r²SCAN gives Pb2(BO3)Br (space group P321) a mean on site force constant (Pb) of 123 N/m, a mean on site force constant (B) of 592 N/m, a mean on site force constant (O) of 292 N/m and a mean on site force constant (Br) of 23 N/m.